DFT results

[r2SCAN] hexagonal BaZnGa (P-6m2, No. 187): bulk modulus = 37 GPa
[r2SCAN] rhombohedral GaSiAsSe (R3m, No. 160): bulk modulus = 25 GPa
[r2SCAN+U] orthorhombic Ca2FeOsO6 (Pna2_1, No. 33): bulk modulus = 174 GPa
[r2SCAN] monoclinic Ga4GeSi2As6Se3 (C2, No. 5): bulk modulus = 52 GPa
[r2SCAN+rVV10] ZnInGeN3 (C2221): bulk modulus = 171 GPa
[r2SCAN+U] cubic GeWO4 (P2_13, No. 198): bulk modulus = 13 GPa
[r2SCAN] trigonal Ta2Nb2V7Ge (P-3m1, No. 164): bulk modulus = 197 GPa
[r2SCAN] tetragonal AgCu2TaTe4 (P-42m, No. 111): bulk modulus = 28 GPa